Calculated properties

monoclinic NdS2 (P2_1/c) by r2SCAN+rVV10 => shear modulus G 46 GPa, Young's modulus (Y) 116 GPa
orthorhombic MgB4O7(110) slab (Cmcm) by r2SCAN+rVV10 => surface energy σ 0.85 J m-2